Computed values

* In3AlN3P [Pm], neutral P-on-In antisite (site 2 of 3), 32-atom cell, from the pure elements: DFT-LDA (remark: doubtful: it includes the strain energy of another functional's geometry) defect formation energy -0.68 eV
* ferroelectric orthorhombic zirconium(IV) oxide, (100) face, 10.5 Å thick layer: GGA-PBE calculated E<sub>gap</sub> 3.53 eV; vs measured: bulk ZrO2 (phase not stated): band gap = 5.8 eV (indirect)
* ferruccite (NaBF4) [Cmcm], (001) surface, 13.7 Å film: PBE+D3 calculated lowest direct bandgap 8.157 eV
* As<sub>2</sub>Ga<sub>3</sub>P [P3m1], neutral V<sub>P</sub> (site 1 of 2), 36-atom cell, chemical potentials of the pure elements: DFT-LDA defect formation energy 3.28 eV
* elemental ruthenium, (111)-cut slab, film thickness ~11 Å: r²SCAN work function Φ 4.96 eV
* Ga<sub>2</sub>Th [P6/mmm], Pb<sub>Ga</sub>, -0.75% (0001) epitaxial strain, dopant fraction 1/16: GGA-PBEsol (remark: doubtful) DOS within ~0.4 eV of E<sub>F</sub> 0.495 states/eV per atom
* CdMgSSe [P3m1], neutral V<sub>Cd</sub>, simulation box of 36 atoms: HSE03 (remark: doubtful) total spin magnetic moment of the cell 2 μ_B
* CSTl<sub>2</sub>V [P-6m2]: GGA-PBE DOS within ~0.2 eV of E<sub>F</sub> 0.562 states/eV per atom, electron spin polarization in an energy window around E<sub>F</sub> 67.25 %, highest spin moment of any atom 0.896 μ_B
* Sn2CGe [R3m], neutral Sn-on-Ge antisite, 28-atom cell, from the pure elements: PET-OMAD-S (machine-learned potential) defect formation energy 0.60 eV
* HfS<sub>2</sub>Se<sub>2</sub>Sn [P2/m], two-dimensional (2D) nanosheet, number of layers: 3: DFT-LDA (remark: doubtful) DOS within ~0.2 eV of E<sub>F</sub> 0.188 states/eV per atom
* O<sub>6</sub>ScY<sub>3</sub> [R3], La<sub>Y</sub> (site 3 of 3), 1 in every 9 substituted: GGA-PBE a-axis length 5.726 Å, lattice constant c 14.96 Å, avg. dopant–NN distance (6 neighbors) 2.451 Å, relative change in volume per atom 1.222 %
* YAuO2 [P63/mmc], neutral O vacancy, under -1.5% of biaxial strain in the (0001) plane, 32-atom cell: RPBE calculated largest spacing between adjacent energy levels near the Fermi level 2.653 eV, calculated HOMO-LUMO gap 2.653 eV